r²SCAN gives LiZnIn2P3 (space group I-4m2, tetragonal) a net magnetic moment μ of 0.00 μB/atom.
GGA-PBE gives CaAs2O6 (space group P-31m, trigonal) a net magnetic moment μ of 0.00 μB/atom.
GGA-PBE predicts that TiTaAlB6 (space group P-6m2, hexagonal) has a net magnetic moment μ of 0.00 μB/atom.
r²SCAN+rVV10 gives Ca3Pu2Pb3 (space group P63/mcm, hexagonal) a net magnetic moment μ of 1.32 μB/atom.
GGA-PBE predicts that lead orthophosphate (space group Cm, monoclinic) has a net magnetic moment μ of 0.00 μB/atom.
GGA-PBE predicts that K2SiAs2 (space group Ibam, orthorhombic) has a net magnetic moment μ of 0.00 μB/atom.
GGA-PBE gives KSnAs (space group P63mc, hexagonal) a net magnetic moment μ of 0.00 μB/atom.
r²SCAN predicts that Hf3Ta2Ge3C (space group I-42m, tetragonal) has a net magnetic moment μ of 0.00 μB/atom.
r²SCAN predicts that CeNb6Ru3 (space group C2/m, monoclinic) has a net magnetic moment μ of 0.00 μB/atom.
r²SCAN gives Th3NiAs6 (space group P4/nmm, tetragonal) a net magnetic moment μ of 0.00 μB/atom.
r²SCAN predicts that LaPt2Be2 (space group I4/mmm, tetragonal) has a net magnetic moment μ of 0.00 μB/atom.
GGA-PBE predicts that indium antimonate (space group P2/c, monoclinic) has a net magnetic moment μ of 0.00 μB/atom.